First-principles data

Q: What does PBEsol ΔSCF on r2SCAN+rVV10 geometries give for a C atom (bonded to 3 H and Al) of intact adsorbed AlMeCl2 on α-cristobalite SiO2(101) slab with single (Q3) silanols at a coverage of 4.9 nm⁻² (θ = 0.61 nm⁻²) (remark: its lab check passed, but had no case like this)?
A: The C 1s core-electron binding energy (CEBE) from the adsorbate-free substrate's vacuum level on a scale anchored to one measured line is 289.10 eV.

Q: What does PBEsol ΔSCF on r2SCAN+rVV10 geometries give for a C atom (bonded to 3 H and C) of intact adsorbed EtSH on amorphous Al2O3 with 7.2 F atoms/nm² (θ = 0.90 nm⁻²) (remark: its lab check passed, but had no case like this; one small patch, and a learned potential made the glass; the surface is metastable, as it has a lower form; a bond of the surface opens)?
A: The C 1s core-electron binding energy (CEBE) from the adsorbate-free substrate's vacuum level on a scale anchored to one measured line is 291.21 eV.